TiRe in Pm-3m
functional: PBEsol
twice the first moment of the Eliashberg function α²F(ω): 176 meV²
ω<sub>log</sub>: 19.7 meV

Li<sub>2</sub>AuGa<sub>2</sub> in R-3m
functional: r2SCAN
twice the first moment of the Eliashberg function α²F(ω): 158 meV²
r2SCAN logarithmically averaged phonon energy ħω_log: 13.9 meV

Nb<sub>2</sub>MoOs in Fm-3m
functional: PBEsol
twice the first moment of the Eliashberg function α²F(ω): 164 meV²
ω<sub>log</sub>: 22.5 meV

Ca<sub>3</sub>Hg<sub>2</sub> in P4/mbm
functional: r2SCAN
twice the first moment of the Eliashberg function α²F(ω): 37 meV²
r2SCAN logarithmically averaged phonon energy ħω_log: 7.0 meV

SrPt<sub>3</sub>Al<sub>2</sub> in P6/mmm
functional: PBEsol
twice the first moment of the Eliashberg function α²F(ω): 100 meV²
ω<sub>log</sub>: 12.1 meV

SrCu<sub>4</sub>Ag in Cmmm
functional: PBEsol
twice the first moment of the Eliashberg function α²F(ω): 61 meV²
ω<sub>log</sub>: 13.0 meV

TiP-type HfP in P6<sub>3</sub>/mmc
functional: PBEsol
twice the first moment of the Eliashberg function α²F(ω): 134 meV²
ω<sub>log</sub>: 16.6 meV
thermodynamic critical field H<sub>c</sub> at 0 K: 0 mT

Na<sub>2</sub>Au in I4/mcm
functional: PBEsol
twice the first moment of the Eliashberg function α²F(ω): 30 meV²
ω<sub>log</sub>: 8.6 meV

ZrW2 in Fd-3m
functional: PBEsol
twice the first moment of the Eliashberg function α²F(ω): 79 meV²
ω<sub>log</sub>: 17.5 meV

InBi in P4/nmm
functional: PBEsol
twice the first moment of the Eliashberg function α²F(ω): 24 meV²
ω<sub>log</sub>: 5.9 meV

famatinite-type Cu<sub>3</sub>AsSe<sub>4</sub>
functional: PBEsol
twice the first moment of the Eliashberg function α²F(ω): 61 meV²
ω<sub>log</sub>: 10.9 meV

Ti<sub>3</sub>TaIn<sub>2</sub>C<sub>2</sub> in P3m1
functional: PBEsol
twice the first moment of the Eliashberg function α²F(ω): 210 meV²
ω<sub>log</sub>: 22.9 meV

B20 PtAl in P213
functional: PBEsol
twice the first moment of the Eliashberg function α²F(ω): 80 meV²
ω<sub>log</sub>: 15.2 meV

CaMg2Au in Cmcm
functional: PBEsol
twice the first moment of the Eliashberg function α²F(ω): 80 meV²
ω<sub>log</sub>: 13.7 meV

Pd3AuH in Pm-3m
functional: PBEsol
twice the first moment of the Eliashberg function α²F(ω): 229 meV²
ω<sub>log</sub>: 18.2 meV

BaRu<sub>2</sub>P<sub>2</sub> in I4/mmm
functional: PBEsol
twice the first moment of the Eliashberg function α²F(ω): 149 meV²
ω<sub>log</sub>: 18.8 meV

La<sub>2</sub>NCl in R-3m
functional: PBEsol
twice the first moment of the Eliashberg function α²F(ω): 77 meV²
ω<sub>log</sub>: 16.3 meV

LaRhSi in P213
functional: PBEsol
twice the first moment of the Eliashberg function α²F(ω): 99 meV²
ω<sub>log</sub>: 10.8 meV

Ba<sub>2</sub>PtAu in Amm2
functional: PBEsol
twice the first moment of the Eliashberg function α²F(ω): 20 meV²
ω<sub>log</sub>: 7.3 meV

Y4GaGe3 in Pmm2
functional: PBEsol
twice the first moment of the Eliashberg function α²F(ω): 92 meV²
ω<sub>log</sub>: 16.6 meV

BaPd<sub>2</sub>P<sub>4</sub> in I4/mmm
functional: PBEsol
twice the first moment of the Eliashberg function α²F(ω): 233 meV²
ω<sub>log</sub>: 16.0 meV

MgPd<sub>2</sub>Cu in I4/mmm
functional: PBEsol
twice the first moment of the Eliashberg function α²F(ω): 33 meV²
ω<sub>log</sub>: 13.2 meV

Sr<sub>4</sub>SnSi<sub>3</sub> in Pmm2
functional: PBEsol
twice the first moment of the Eliashberg function α²F(ω): 92 meV²
ω<sub>log</sub>: 16.0 meV

C15 LaIr<sub>2</sub>
functional: PBEsol
twice the first moment of the Eliashberg function α²F(ω): 36 meV²
ω<sub>log</sub>: 10.9 meV

HfOs in Pm-3m
functional: PBEsol
twice the first moment of the Eliashberg function α²F(ω): 30 meV²
ω<sub>log</sub>: 17.5 meV

La<sub>2</sub>AsI<sub>2</sub> in P-3m1
functional: PBEsol
twice the first moment of the Eliashberg function α²F(ω): 42 meV²
ω<sub>log</sub>: 11.7 meV

Pd<sub>2</sub>CdGa in P4/mmm
functional: PBEsol
twice the first moment of the Eliashberg function α²F(ω): 64 meV²
ω<sub>log</sub>: 10.9 meV

BaSn in Cmcm
functional: PBEsol
twice the first moment of the Eliashberg function α²F(ω): 18 meV²
ω<sub>log</sub>: 8.1 meV
thermodynamic critical field H<sub>c</sub> at 0 K: 0 mT

Sr<sub>3</sub>Ag<sub>2</sub>O<sub>4</sub>Cl<sub>2</sub> in I4/mmm
functional: PBEsol
twice the first moment of the Eliashberg function α²F(ω): 372 meV²
ω<sub>log</sub>: 29.4 meV

IrZn2 in P4/mmm
functional: PBEsol
twice the first moment of the Eliashberg function α²F(ω): 53 meV²
ω<sub>log</sub>: 13.2 meV

Y<sub>3</sub>InO in Pm-3m
functional: PBEsol
twice the first moment of the Eliashberg function α²F(ω): 207 meV²
ω<sub>log</sub>: 19.0 meV

Zr<sub>2</sub>Al<sub>3</sub> in Fdd2
functional: PBEsol
twice the first moment of the Eliashberg function α²F(ω): 177 meV²
ω<sub>log</sub>: 18.8 meV